DFT results

Mo substituting for Co at the coincidence interface of Si-terminated CoSi2(111) with N-terminated WC-type TaN(0001), one solute atom per 0.86 nm², matched at 7:12 surface cells, rotated by 10.9°, TaN strained by -2.2% and -2.2%; DFT (r2SCAN) (remark: not checked against measurements; an idealized interface, with no sites tried inside the TaN; a lower structure may exist; the clean interface may be only metastable; the conductor would break within itself first; the fracture surfaces are metastable); free-surface segregation energy from its most stable form, off the lattice sites beside an empty Co site, in bulk CoSi2 (negative if bound) (solute on the CoSi2 fracture surface): -0.76 eV